gaseous MoCl4(NMe2), name: tetrachloro(dimethylamido)molybdenum
functional: binary-encounter-Bethe (BEB) theory on G0W0 levels//ωB97X-D3(BJ)
remark: not checked against measurements
maximum total EI cross section: 27.5 Å²
electron energy at the ionization cross section maximum: 70 eV

clean Ir(111), Cl atom (bonded to Nb, and to Ir of the surface; one of 4 alike) of intact adsorbed NbCl5, θ = 0.98 nm⁻²
functional: PBEsol ΔSCF on r2SCAN+rVV10 geometries
remark: not checked against measurements
ΔEB(Cl 2p3/2) + Φ(adsorbate-free surface), relative to the average over 5 Cl bonded to Nb in gaseous NbCl₅: -1.95 eV

Ni₆₀Al₁₅C₂₅ as a non-crystalline solid, melt-quench structure, FM start, frozen ions, spin-up and spin-down conductivities added
functional: r2SCAN + Kubo-Greenwood on PBEsol geometries
remark: the same calculation in PBEsol missed its lab check on glasses; some light atoms bonded to each other; this functional tends to overestimate metals' moments; a learned potential made the glass
residual electrical resistivity ρ_res: 191 μΩ-cm

magnesium and molybdenum co-doped tetragonal-phase HfO₂ (P42/nmc), at 3.12% and 3.12% of cation sites, respectively, no applied stress, one SQS realization with cell contents Hf₃₀MgMoO₆₄
functional: DFT (LDA)
remark: not checked against measurements; the cell is held, and may deform if free
ε∞ (mean): 5.26

β-Si₃N₄ (101̄0) surface without adsorbates, surface Si atom (bonded to 3 N, and to N of the adsorbate; 0.4 Å above the adsorbate-free surface's top heavy atom) beside intact adsorbed SiMe3(NMe2), θ = 0.76 nm⁻²
functional: PBEsol ΔSCF on r2SCAN+rVV10 geometries
remark: its lab check passed, but had no case like this; a bond of the surface opens
Si 2p3/2 binding energy (referenced to the vacuum level of the adsorbate-free surface, calibrated to one measured line): 107.75 eV
EB(Si 2p3/2) − EB(substrate Si 2p3/2): 0.48 eV

OH-terminated m-ZrO₂(1̄11) (4.5 bridging OH nm⁻²), C atom (bonded to 3 H and C) of intact adsorbed Si(nPr)Cl3, θ = 0.75 nm⁻²
functional: HSE06 ΔSCF on r2SCAN+rVV10 geometries
remark: its lab check passed, but had no case like this; partly dissociated, with a bond stretched by over 18%; at best metastable, as a reacted form is lower; a bond of the surface opens
C 1s binding energy (referenced to the vacuum level of the adsorbate-free surface, calibrated to one measured line): 289.31 eV

SiHCl₂* on CsCl-structured RuSi(110), Ru/Si-terminated, precovered with 14.4 Si nm⁻², in-plane cell area 0.97 nm²
functional: rev-vdW-DF2
remark: this method missed its lab check on clean surfaces
ΔE_form with HCl, SiH₄ and H₂ gases as the energy reference: -2.18 eV
adsorption energy penalty vs. the clean surface (positive = weaker binding): 0.92 eV

amorphous InGaZnO4, reaction Zn-O + NH3 → Zn-NH2 + H-O of one molecule with one Zn-O bond, at one 1.97 Å bond picked for a low transition state, with the attacked Zn bonded to 5 O, and the leaving O to 2 Zn, 1 Ga and 1 In at angles of 91°, 104° and 148° to the bond
functional: transition-state theory on r2SCAN+rVV10
remark: not checked against measurements; a learned potential made the glass; other bonds change too; the search is unsure in glasses with a metal; the attacked bond doesn't fully break; includes a lasting rearrangement of the glass; a higher saddle may lie on the way; no tunnelling or back reaction
common logarithm of the rate per bond in s⁻¹ at sorption equilibrium with 1 bar of gas at 400 °C: 4.6
common logarithm of the rate per bond in s⁻¹ at sorption equilibrium with 1 bar of gas at 900 °C: 4.8

the reaction MoH2(EtCp)2* → MoH2(EtCp)* + (EtCp)* on Mo(110) precovered with 9.1 H per nm², 1.75 nm² cell
functional: optB88-vdW//rev-vdW-DF2
remark: the same calculation in rev-vdW-DF2 missed its lab check on clean surfaces' barriers; an adsorbate's ring lies on the surface, and has nearly left its metal; only an estimate, as no saddle converged
reaction barrier measured from the adsorbed reactant: 0.44 eV

H-doped MgZnO₂ (Pmc2₁) with 1.56% of the O sites replaced by H (6.6×10²⁰ cm⁻³), ordered alloy, periodic array of neutral dopants, site beside 2 Mg and 2 Zn, at the undoped r2SCAN lattice, site symmetry m, no spin-orbit coupling
functional: TASK on r2SCAN geometries
remark: the same calculation in HSE06 missed its lab check; another form is close in energy, and other methods may prefer it
calculated change in Eg on adding as many electrons to the undoped host in jellium: -0.048 eV
blue shift of the absorption edge of the undoped host at the same electron concentration in jellium: 0.652 eV
conductivity effective mass of the undoped host with an equal electron concentration in jellium: 0.456 m_e
intraband plasma frequency of the pure host at equal electron doping with a homogeneous neutralizing background: 1.41 eV

Ti(C6H6)2 adsorbed on Si-terminated C54-TiSi2(111) precovered with 1.7 C6H6 per nm², 1.82 nm² cell
functional: RPBE//rev-vdW-DF2
remark: the same calculation in rev-vdW-DF2 missed its lab check on clean surfaces; it binds differently on the clean surface
adsorption energy penalty vs. the clean surface (positive = weaker binding): 0.11 eV

gaseous TiCp2Me2, name: bis(cyclopentadienyl)dimethyltitanium
functional: G0W0@ωB97X-D3(BJ)//ωB97X-D3(BJ)
remark: not checked against measurements
electron binding energy of occupied level 1, numbered downward from the highest with degenerate levels taken together: 8.3 eV
electron binding energy of occupied level 2, numbered downward from the highest with degenerate levels taken together: 8.8 eV
electron binding energy of occupied level 3, numbered downward from the highest with degenerate levels taken together: 9.4 eV
electron binding energy of occupied level 4, numbered downward from the highest with degenerate levels taken together: 12.5 eV
electron binding energy of occupied level 5, numbered downward from the highest with degenerate levels taken together: 13.0 eV
electron binding energy of occupied level 6, numbered downward from the highest with degenerate levels taken together: 13.2 eV